Simulation summary

compound	space group	method	result
orthorhombic Pd₄Cu₃Au	Pmma	DFT-r2SCAN	calculated bandgap energy 0.00 eV
BaPdZn6	P4/mmm	DFT-r2SCAN	imaginary part of the interband dielectric function at 0.5 eV 93; imaginary part of the interband dielectric function at 0.75 eV 53; imaginary part of the interband dielectric function at 1 eV 39; imaginary part of the interband dielectric function at 1.25 eV 35; imaginary part of the interband dielectric function at 1.5 eV 36; imaginary part of the interband dielectric function at 2 eV 15
rhombohedral Sr₃CaAu₆Sn₄	R3̄m	DFT-r2SCAN	imaginary part of the interband dielectric function at 0.5 eV 58; imaginary part of the interband dielectric function at 0.75 eV 48; imaginary part of the interband dielectric function at 1 eV 36; imaginary part of the interband dielectric function at 1.25 eV 30; imaginary part of the interband dielectric function at 1.5 eV 24; imaginary part of the interband dielectric function at 2 eV 19
trigonal Cs₃CaSn₂Br₉	P3̄m1	r²SCAN+rVV10	formation energy from the elements -1.64 eV/atom